Computed values

Formula, Case, Method, Remark, Harmonic wavenumber [cm-1]
"aminated monoclinic HfO2(001), with 3.8 bridging NH2 and 3.8 bridging OH per nm²", "band of the O-H stretch of hydrogen-bonded OH bonded to two Hf and Mo (one mode per cell) at the reacting site after the step N-H* + MoO2Cl2 → N-MoO2Cl* + HCl, 1.1 nm² cell", PBEsol, such values missed their lab check in r2SCAN+rVV10; the product may have lower forms, 3430